Computed values

formula; space group; case; functional; remark; result
Nb3Si2; P4/mbm; Ir substituting for Nb (6-fold site), 1 in 18; r2SCAN; -; substitutional energy 1.28 eV
CoNiCuAl3; P4mm; (110) face, film thickness 6.1 Å; LDA; doubtful; largest atomic spin magnetic moment 0.371 μB